{"compound": "Nd4O5Se", "space_group": "#164", "system": "gap: G0W0", "method": "G₀W₀@r²SCAN", "remark": "4f levels left out", "minimum vertical gap from one-shot GW before the excitonic correction [eV]": 4.30}
{"compound": "Tm3O4F", "space_group": "#166", "system": "temperature: 300", "method": "hybrid DFT (HSE06)", "maximum directional lattice thermal conductivity κ_lat at T = 300 K (BTE with HSE06 force constants) [W/m-K]": 3.10, "mean lattice contribution to the thermal conductivity at 300 K with all elements monoisotopic (Boltzmann equation, HSE06) [W/m-K]": 2.74, "four-phonon scattering fraction for heat-carrying phonons at 300 K (BTE, HSE06) [%]": 17.3, "thermal-conductivity-weighted median phonon mean free path at 300 K from HSE06 BTE calculations [nm]": 7.2, "aa component of the lattice thermal conductivity tensor at 300 K (phonon Boltzmann equation, DFT-HSE06) [W/m-K]": 3.10, "b-axis lattice thermal conductivity at 300 K (HSE06, phonon BTE) [W/m-K]": 3.10}
{"compound": "AlSbTe3", "space_group": "R3m", "method": "HSE06+D3", "calculated energy gap [eV]": 0.83}
{"compound": "ordered TaSb0.5As0.5", "space_group": "#187", "method": "r²SCAN+rVV10", "total magnetic moment per atom [μB per atom]": 0.00}
{"compound": "KCaWReO8", "space_group": "#13", "method": "DFT (r2SCAN)", "shear modulus G [GPa]": 24, "Young's modulus E [GPa]": 61}
{"compound": "Ge18Si5", "space_group": "I-43m", "method": "DFT (r2SCAN)", "total magnetic moment per atom [μB per atom]": 0.00}
{"compound": "HBO2", "space_group": "#9", "method": "DFT (r2SCAN)", "maximum thickness-extensional electromechanical coupling k_t² [%]": 21.1, "largest d33 over all crystal orientations [pC/N]": 12.3, "maximum longitudinal piezoelectric constant e33 [C/m²]": 1.92, "maximum effective transverse piezoelectric coefficient e31,f [C/m²]": 0.76, "maximum longitudinal piezoelectric voltage coefficient [mV m/N]": 176.4, "(e31,f²/ε)_max [GPa]": 9.3}
{"compound": "LiCa3Ni8O16 (lithium calcium nickel oxide)", "space_group": "#6", "system": "(100) surface", "method": "DFT (r2SCAN)", "surface energy [J/m^2]": 1.15}
{"compound": "Cu-Al compound CuAl4", "space_group": "#139", "method": "r²SCAN, from the Fermi surface", "average Drude plasma frequency [eV]": 9.25}
{"compound": "Sr3LuBi3", "space_group": "Pnma", "method": "r²SCAN+rVV10", "E_form [eV atom⁻¹]": -1.07}
{"compound": "ScAlCO", "space_group": "R-3m", "system": "temperature: 300, bands: hse06, carriers: holes, doping: 19", "method": "strained cells' stresses (r²SCAN)", "longitudinal modulus M passed to AMSET [GPa]": 358}
{"compound": "LiGaAs4 (lithium gallium arsenide)", "space_group": "#14", "method": "hybrid DFT (HSE06)", "calculated minimum direct band gap [eV]": 1.62}